Simulation summary

At the r2SCAN on HSE06 geometries level, Au on Si's site next to interstitial vanadium (V, which isn't a vacancy) in diamond cubic Si (Fd-3m) (charge +2, spin 1, about C2v symmetry, nucleus: Si with 4 Si at 2.35 to 2.36 Å, 4.8 Å from the atom with the most spin, mean of 2 alike) shows a net spin on the atom (in its Voronoi cell) of -0.004 electrons.
According to PBEsol on HSE06 geometries, Hg on Ga's site in zinc-blende GaP (F-43m) (charge 0, spin 1/2, about Cs symmetry, nucleus: P with 4 Ga at 2.36 to 2.37 Å, 3.76 Å from the atom with the most spin, mean of 2 alike) (remark: probably depends on the cell's size; sensitive to the k-mesh) has a net spin on the atom (in its Voronoi cell) of 0.032 electrons.
According to DD-PBE0 on HSE06 geometries, Y incorporated on the Hf sublattice complexed with interstitial Li (Y$_{\mathrm{Hf}}$–Li$_{\mathrm{i}}$) in monoclinic hafnium oxide (P2$_1$/c, monoclinic) (charge -1, spin 1/2, about C1 symmetry, nucleus: Hf with 7 O at 2.05 to 2.26 Å, 5.62 Å from the atom with the most spin) (remark: this charge is never the stable one) has a net spin on the atom (in its Voronoi cell) of 0.011 electrons.
According to PBEsol on HSE06 geometries, Mg incorporated on the Si sublattice complexed with a Si-on-N antisite defect (MgSi–SiN) in beta-silicon nitride (P6$_3$/m, hexagonal) (charge -2, spin 1/2, on the N site with 3 Si at a mean 1.74 Å, about Cs symmetry, nucleus: Si with 4 N at 1.69 to 1.74 Å, 4.14 Å from the atom with the most spin, mean of 2 alike) has a net spin on the atom (in its Voronoi cell) of 0.010 electrons.